bare W(110) slab, reaction Hf(NEtMe)4 → C12H31HfN4* + H* (by C-H scission; Hf(NEtMe)4 = tetrakis(ethylmethylamido)hafnium) at a full inhibitor layer of (dimethylamino)trimethylsilane (bound by SiMe3(NMe2) → SiC5H14N* + ½ H2; 2.0 per nm²), 10 Pa gas pressure, 1.48 nm² cell
functional: transition-state theory on rev-vdW-DF2//r2SCAN+rVV10
remark: not checked against measurements; assumes that the H is carried off; its electronic state is in doubt; the inhibitors move aside, over an unknown barrier; with estimated vibrations
log10 of the net turnover frequency in s⁻¹ at 150 °C, neglecting competing reactions: -14.8
log10 of the net turnover frequency in s⁻¹ at 250 °C, neglecting competing reactions: -13.4
log10 of the net turnover frequency in s⁻¹ at 350 °C, neglecting competing reactions: -12.4

gas-phase reaction MoOF4 + Si(NH2)4 → Mo(OSi(NH2)3)(NH2)F4, second reactant: a molecular model of an amino group; surface modeled: silicon nitride
functional: transition-state theory with Eckart tunneling on ωB97M-V//ωB97X-D3(BJ) (ωB97X-V for some structures)
remark: not checked against measurements; part of the path wasn't followed, so the barrier may be higher
log₁₀ reaction probability per collision (100 °C, high-pressure limit): -15.4
log₁₀ reaction probability per collision (200 °C, high-pressure limit): -13.3
log₁₀ reaction probability per collision (300 °C, high-pressure limit): -12.0
log₁₀ reaction probability per collision (400 °C, high-pressure limit): -11.0

Σ89 (994)[1-10] symmetric tilt grain boundary in bcc Mo
functional: LAK + Landauer transport
remark: the same calculation in r2SCAN missed its lab check
Sharvin-corrected specific resistance: 0.856 fΩ m²
average electron reflection coefficient: 49.5 %
specific Landauer conductance (per unit area): 0.5785 ×10¹⁵ S/m²

substitutional F at the Ti site 2.8 Å below the Si/Ti-terminated C54-TiSi2(131) surface, unit cell with a < b < c, F leaves the site during geometry optimization
functional: BEEF-vdW on rescaled rev-vdW-DF2 geometries
remark: the same calculation in rev-vdW-DF2 missed its lab check on pure metals; a host atom moved far off its site
substitutional formation energy E_f (μ_F from gaseous HF minus 1/2 H2, μ_Ti from bulk solid Ti): 4.07 eV

CuAu-type In0.5Ga0.5As, Zn incorporated on the Ga sublattice (Zn_Ga), In and Ga in alternate (001) planes (the real alloy is mostly random), charge -1, atom: As with 1 Ga at 2.44 Å, 1 Zn at 2.47 Å and 2 In at 2.60 Å, 2.5 Å from the defect
functional: PBEsol ΔSCF on r2SCAN geometries
remark: such values missed their lab check; one k-point can split like atoms by about 0.3 eV
As 3d core-level shift relative to the perfect crystal: -0.42 eV

wz-CoO(0001) with 5.7 bridging OH nm⁻², as a model of the native oxide on cobalt, reaction Hf(OiPr)4 → Hf(OiPr)3* + OiPr* (Hf(OiPr)4 = tetraisopropoxohafnium), 10 Pa gas pressure, 1.40 nm² cell
functional: transition-state theory on HSE06-D3(BJ)//r2SCAN+rVV10
remark: r2SCAN+rVV10 missed its lab check on sticking probabilities; includes a rearrangement of the surface; the product can fall back, so it assumes a further step that takes 1 s; the saddle may be that of another motion; with estimated vibrations
log10 of the net turnover frequency in s⁻¹ at 150 °C, neglecting competing reactions: -5.2
log10 of the net turnover frequency in s⁻¹ at 250 °C, neglecting competing reactions: -4.2
log10 of the net turnover frequency in s⁻¹ at 350 °C, neglecting competing reactions: -3.5
log10 of the net turnover frequency in s⁻¹ at 450 °C, neglecting competing reactions: -3.1

Ru(10-11) with an adlayer of O atoms, slab cell with a surface area of 0.93 nm²
functional: r2SCAN+rVV10//rev-vdW-DF2
mean energy of formation per adsorbate from O2(g) at 1.1 per nm²: -3.24 eV
mean energy of formation per adsorbate from O2(g) at 4.3 per nm²: -3.15 eV
mean energy of formation per adsorbate from O2(g) at 7.6 per nm²: -2.99 eV
mean energy of formation per adsorbate from O2(g) at 9.7 per nm²: -2.78 eV
mean energy of formation per adsorbate from O2(g) at 11.9 per nm²: -2.56 eV
mean energy of formation per adsorbate from O2(g) at 15.1 per nm²: -2.26 eV

AlH(CH3)Cl(a) → Al(CH3)Cl(a) + H(a) on the Al-terminated (100) face of RuAl
functional: optB88-vdW//rev-vdW-DF2
remark: the same calculation in rev-vdW-DF2 missed its lab check
activation energy (Ea) relative to the adsorbed reactant state: 0.99 eV
ETS − E(gas-phase reactant): -1.30 eV

reaction Co(Cp)* → Co* + (Cp)* on Si-terminated CoSi2(111)
functional: RPBE//rev-vdW-DF2
remark: this method puts whole depositions too far uphill
reaction energy for separately adsorbed reactants and products: 1.25 eV

alpha-quartz SiO2 (P3221), Zr on Si's site, net spin 0 μB at charge 0 and 1 μB at charge -1
functional: HSE06 + one-dimensional multiphonon theory
remark: the same atoms are lower as another defect; such values missed their lab check badly, and real capture can be far faster
direct MPE electron capture cross section at 300 K (initial charge 0): 4.2e-18 cm²
direct MPE electron capture cross section at 150 K (initial charge 0): 7.6e-21 cm²
direct MPE electron capture cross section at 450 K (initial charge 0): 5.1e-17 cm²
electron capture coefficient Cn at 300 K by direct multiphonon capture, initial charge state 0: 7.1e-11 cm³/s
apparent activation energy for thermally activated electron capture, from σn(T) near 300 K, capture at charge 0: 0.19 eV

low-density a-InGaZnO4 (ρ = 4.75 g/cm³), Ga atom (bonded to 5 O; 3.21 Å from the defect) at an O vacancy (charge +2; the missing O was bonded to 2 In and 1 Zn; nearest metals In at 2.2 Å, Zn at 2.3 Å, In at 2.4 Å, Ga at 3.2 Å and In at 3.5 Å)
functional: HSE06 on r2SCAN geometries
remark: such values missed their lab check; a learned potential made the glass; includes a lasting rearrangement of the glass
nuclear quadrupole coupling constant C_Q of ⁷¹Ga: 11.2 MHz

ordered Hf0.5Zr0.5O2 (P21), Si incorporated on the Hf sublattice (Si_Hf), ordered alloy, elemental reference states for all atomic chemical potentials
functional: rev-vdW-DF2 with HSE06 band edges
remark: not checked against measurements
defect formation energy at mid-gap: 4.47 eV
equilibrium charge state for a mid-gap Fermi level: 0.00 e

rutile TiO2 with 2 Y for Ti and 1 O vacancy in 24 formula units, lowest arrangement found, stress-free, space group P1, the ideal rutile cell's axes a ≤ b, single domain at 0 K and fixed strain
functional: DFT-LDA
remark: the same calculation in r2SCAN+rVV10 missed its lab check; the rutile cell can't hold a distortion that may lower it; a very soft mode makes the permittivity uncertain along one axis; the cell is polar, so this may be a frozen ferroelectric's response; undoped rutile TiO2 comes out much too soft
directionally averaged static relative permittivity εr: 161
static dielectric constant along a: 85.2
b-axis static dielectric constant: 97.2
εc(0): 301

θ-CuAl2(100) (Al-terminated) with one H_ads per cell, terminated with the top layer 1.09 Å above the next ((Al)) layer, surface cell area 115 Å²
functional: LAK + Boltzmann transport
remark: the same calculation in r2SCAN missed its lab check on pure metals; the bare face reconstructs in this cell
drift-momentum loss fraction 1 − p on electron scattering (specular = 0): 0.484
one surface's contribution to (ρ − ρ0)d in a thick film, averaged over all current directions: 7.20 μΩ cm nm
one surface's contribution to (ρ − ρ0)d in a thick film with current along [001]: 6.04 μΩ cm nm
one surface's contribution to (ρ − ρ0)d in a thick film with current along [010]: 8.36 μΩ cm nm
diffuse scattering cross section per defect: 0.3 Å²
added resistivity × thickness versus the clean surface, scaled to one defect per nm²: 0.04 μΩ cm nm

ferroelectric o-phase (Pca21) ZrO2 (001) layer between two grounded Al (111) contacts, film: 8 cation layers, single domain, electrodes: FCC Al strained to film, interfaces: abrupt, polarization reference: cubic fluorite
functional: r2SCAN+rVV10
remark: not checked against measurements; the electrode is strained by up to 6.5%
out-of-plane polarisation at the film centre normalised to the bulk value: 105 %

gas-phase ion-pair dissociation e⁻ + MoOCl4 → MoOCl3⁺ + Cl⁻ + e⁻
functional: r2SCAN-D4//ωB97X-D3(BJ)
remark: not checked against measurements
thermochemical onset at 0 K: 7.19 eV